Computed values

formula; symmetry; theory; bulk modulus [GPa]; experiment
Al6AsP5; Cm; PET-OMat-S (machine-learned potential); 80; -
ordered Li₂Se₀.₂₅S₀.₇₅; Pm-3m, cubic; PBEsol; 40; -
Fe₄CoMnO₈; F-43m, cubic; MACE-MPA-0 (machine-learned potential); 152; -
NbAg₃Te₃S; R3m, rhombohedral; PET-OMAD-S (machine-learned potential); 25; -
ordered In₀.₆Al₀.₄As₀.₄Sb₀.₆; Imm2, orthorhombic; PET-MAD-S 1.6 (machine-learned potential); 52; -
CrTi₃N₄; C2/m, monoclinic; SevenNet-0 (machine-learned potential); 236; -
MgZnSn2O6; R3; SevenNet-l3i5 (machine-learned potential); 141; -
In5As4Sb; I-4m2; PET-MAD-S 1.6+D3(BJ) (machine-learned potential); 55; -
GaInO₃; R3c, rhombohedral; PBEsol; 175; -
HgPdMgLi; F-43m, cubic; PET-OMat-S (machine-learned potential); 70; -
Li₃Sr; Fm-3m, cubic; PET-OMAD-S (machine-learned potential); 12; -
HgPb₃SeTe₃; Amm2, orthorhombic; PBEsol; 31; -
MoGeSi; I4mm, tetragonal; PET-OMat-S (machine-learned potential); 175; -
ordered CdSe₀.₂₅S₀.₇₅; P-43m, cubic; PBEsol; 59; -
ordered Cd₀.₂₅Mg₀.₂₅Zn₀.₅Se; P-42m, tetragonal; WC; 55; -
AlN; Fm-3m; r2SCAN; 279; bulk modulus 221 GPa (rock-salt, high-pressure phase, zero-pressure value, energy-dispersive XRD)
RuCuAl4; R-3m; PET-OMat-S (machine-learned potential); 105; -
ordered AlAs₀.₇₅Sb₀.₂₅; Amm2, orthorhombic; PBE; 62; -
Hf₃Se₅S; P31m, trigonal; PET-OMat-S+D3(BJ) (machine-learned potential); 40; -
cubic TaC; -; PET-OMat-S (machine-learned potential); 323; bulk modulus 330 GPa (298 K, isothermal)
Ti3Fe5; Im-3m; EAM (force field); 153; -
Cd₂SO; P4/mmm, tetragonal; MACE-MPA-0 (machine-learned potential); 105; -
FeMnTe₂; P-3m1, trigonal; PET-OMat-S (machine-learned potential); 54; -
Al₃Ga₃PtPd₃La₂; P3m1, trigonal; PET-MAD-S 1.6 (machine-learned potential); 99; -